First-principles data

PbPd2La2 [P4/mbm, no. 127], structure optimized with r2SCAN by LAK -> mean Fermi velocity 5.23 ×10⁵ m/s
β-CuSe, crystal structure from r²SCAN, cell edges a, b, c in order of increasing length by DFT (r2SCAN) -> mean Fermi velocity 5.17 ×10⁵ m/s
InCu4Ca [F-43m, no. 216], structure optimized with r2SCAN by LAK -> mean Fermi velocity 6.14 ×10⁵ m/s
PbAl5Ba5 [P-6m2, no. 187], structure optimized with r2SCAN by hybrid DFT (HSE06) -> mean Fermi velocity 5.80 ×10⁵ m/s
Cu2LuSi2 [I4/mmm, no. 139], structure optimized with r2SCAN by r²SCAN + spin-orbit coupling -> mean Fermi velocity 8.74 ×10⁵ m/s
AuMg3 [P-3c1, no. 165], structure optimized with r2SCAN by DFT-PBEsol -> mean Fermi velocity 9.28 ×10⁵ m/s
AlTa4C3 MAX phase, structure optimized with r2SCAN by LAK -> mean Fermi velocity 4.48 ×10⁵ m/s
shandite Tl2Rh3S2, structure optimized with r2SCAN by hybrid DFT (HSE06) -> mean Fermi velocity 4.44 ×10⁵ m/s
TlPt5As [P4/mmm, no. 123], structure optimized with r2SCAN by hybrid DFT (HSE06) -> mean Fermi velocity 8.87 ×10⁵ m/s
PdMgCa [Pnma, no. 62], r²SCAN geometry, b < a < c setting by r²SCAN + spin-orbit coupling -> mean Fermi velocity 6.86 ×10⁵ m/s
kingstonite (Rh3S4) [C2/m, no. 12], at the r2SCAN equilibrium geometry, lattice constants ordered c < a < b by LAK -> mean Fermi velocity 2.64 ×10⁵ m/s
CuZrSiP [P4/nmm, no. 129], structure optimized with r2SCAN by DFT-PBEsol -> mean Fermi velocity 6.47 ×10⁵ m/s